Relaxed structures from a DFT study of the gas-phase protolysis W(NH2)3Cl2 + NH3 → W(NH2)4Cl + HCl

They can include metastable forms and fragments. Learned potentials proposed many of the starting structures.

A free molecule (2 Cl, 6 H, 3 N and 1 W atoms, doublet), relaxed in ωB97X-D3(BJ):
12
pbc="F F F"
W 0.206 -0.035 0.465
Cl -0.472 1.021 2.484
Cl 1.963 -1.115 1.502
N 0.754 -0.896 -1.177
H 0.314 -0.803 -2.086
H 1.551 -1.522 -1.224
N -1.555 -0.818 0.41
H -1.849 -1.53 -0.241
H -2.279 -0.535 1.055
N 0.42 1.735 -0.266
H 0.837 1.943 -1.16
H 0.11 2.555 0.237

A free molecule (1 Cl, 8 H, 4 N and 1 W atoms, doublet), relaxed in ωB97X-D3(BJ):
14
pbc="F F F"
W 0.019 0.219 0.113
Cl 0.22 2.502 0.822
N -0.143 -1.597 -0.546
H -0.142 -1.863 -1.524
H -0.241 -2.423 0.034
N 1.654 -0.126 1.118
H 2.077 0.58 1.701
H 2.25 -0.928 0.979
N 0.12 0.848 -1.728
H 0.22 1.83 -1.946
H 0.081 0.279 -2.562
N -1.694 0.193 1.046
H -2 0.97 1.614
H -2.423 -0.483 0.881

The reactants' complex (2 Cl, 9 H, 4 N and 1 W atoms, doublet), relaxed in ωB97X-D3(BJ):
16
pbc="F F F"
W 0.125 0.304 0.166
Cl -2.17 0.852 0.055
Cl 2.101 -0.956 -0.115
N -0.226 -0.679 1.85
H -1.119 -0.693 2.328
H 0.424 -1.321 2.288
N 0.346 1.008 -1.673
H -0.384 1.474 -2.198
H 1.161 0.854 -2.254
N 0.822 1.866 1.027
H 1.147 2.679 0.524
H 0.904 1.958 2.029
N -0.694 -1.623 -0.891
H -0.491 -2.438 -0.321
H -1.698 -1.549 -1.022
H -0.246 -1.736 -1.793

An intermediate (2 Cl, 9 H, 4 N and 1 W atoms, doublet), relaxed in ωB97X-D3(BJ):
16
pbc="F F F"
W 0.296 -0.406 -0.414
Cl -1.717 1.835 1.742
Cl 2.516 -1.088 -0.589
N -0.141 -1.525 -1.929
H -1.055 -1.644 -2.352
H 0.556 -2.082 -2.409
N -0.895 -1.121 0.871
H -1.349 -0.43 1.487
H -1.303 -2.046 0.883
N -0.308 1.267 -1.058
H -0.42 1.551 -2.021
H -0.787 1.862 -0.364
N 1.079 0.806 1.329
H 1.791 1.474 1.05
H 1.48 0.225 2.058
H 0.256 1.323 1.715
